Calculated properties

formula & space group & functional & mean distance from the Si site to its first shell of neighbours [Å] \\
\hline
O9Si4Sn & C2, no. 5 & r²SCAN & 1.685 \\